DFT results

## a-InGaZnO (In:Ga:Zn = 3:1:2), O atom (bonded to 3 In and 1 Zn at 2.01 to 2.33 Å), defect-free quenched configuration #1
r2SCAN with semicore states results
remark: such values missed their lab check; a learned potential made the glass
¹⁷O quadrupole coupling constant (C_Q): 3.88 MHz

## amorphous InGaZnO4 of low density (4.75 g/cm³), O atom (bonded to 2 Ga and 1 Zn at 1.80 to 2.01 Å), defect-free, quenched sample 4
LAK on r2SCAN geometries results
remark: such values missed their lab check; a learned potential made the glass
¹⁷O quadrupole coupling constant (C_Q): 3.58 MHz